Computed values

Compound  Symmetry  System  lab value  Method  Remark  Bulk modulus [GPa]
CoFeGe₂Mn₄  No. 115  (1,1) superlattice  -  MACE-MPA-0 (machine-learned potential)  -  138
RbCu2Cl2I  P21/m  -  -  SevenNet-l3i5 (machine-learned potential)  doubtful: it relaxed to a cell whose proportions differ from the given one's by over 8%  12
Ir₂NiPt  No. 119  -  -  DFT-PBEsol  -  326
W4Cr  R-3m  -  -  MACE-MPA-0 (machine-learned potential)  -  337
AsIn₄P₂Sb  No. 82  -  -  SevenNet-0 (machine-learned potential)  -  44
ordered Mo₀.₅W₀.₅  No. 129  (4,4) superlattice  -  PET-OMAD-S (machine-learned potential)  -  277
U2BiSbTe2  P21/m  2 + 2 superlattice  -  MACE-MPA-0 (machine-learned potential)  -  59
CuAu-type copper indium diselenide  -  -  CuInSe2 (chalcopyrite, I-42d): bulk modulus = 62 GPa  PBEsol+D3(BJ)  -  70
CrMnTi₄  No. 65  (1,1) superlattice  -  PET-OMat-S (machine-learned potential)  -  126
Pt₃RuZn  No. 10  (1,1) superlattice  -  SevenNet-0 (machine-learned potential)  -  202
Y4CdAuZn2  Pmm2  1 + 1 superlattice  -  MACE-MPA-0 (machine-learned potential)  -  61
KFeO3  Pm-3m  -  -  CHGNet 0.3.0 (machine-learned potential)  -  118
Co₂Hf₄NiPd  No. 25  (1,1) superlattice  -  PET-OMat-S (machine-learned potential)  -  152
BaCo₂Fe₂P₄Sr  No. 21  (1,1) superlattice  -  MACE-MPA-0 (machine-learned potential)  -  83
ordered Cr₃Sn₀.₅Ge₀.₅  No. 187  (1,1) superlattice  -  PET-OMat-S (machine-learned potential)  -  168
Br₂Cl₂MnRb₂  No. 139  (1,1) superlattice  -  PET-OMat-S (machine-learned potential)  not the ground state  17
S₄SnZr  No. 82  -  -  DFT-PBEsol  -  10
Co₄Cu₃Ni₃Pt₂  No. 25  (1,1) superlattice  -  EAM (force field)  -  177
BiGeHgSb  No. 24  (1,1) superlattice  -  SevenNet-l3i5 (machine-learned potential)  -  38
CGa₂GeTi₄  No. 164  (1,1) superlattice  -  SevenNet-0 (machine-learned potential)  -  125
CuGePZr  No. 129  -  -  PET-OMAD-S (machine-learned potential)  -  132
Ir₆NbW  No. 187  (1,1) superlattice  -  MACE-MPA-0 (machine-learned potential)  -  391
Co₃Ni₃Pt₂  No. 47  (1,1) superlattice  -  EAM (force field)  -  200
GeLiLuPd  No. 216  -  -  DFT-PBEsol  -  103